Computed values

Within r²SCAN, Ba2Ag4Sn3Sb in P-4m2 is found to have a minimum Ag–Sn interatomic distance of 2.77 Å, a minimum Ag–Sb interatomic distance of 2.87 Å and a minimum Ba–Ag interatomic distance of 3.71 Å.
manganous bromide in R-3m was studied in r2SCAN+U+rVV10, where its hole effective mass in the ab plane equals 1.6 mₑ.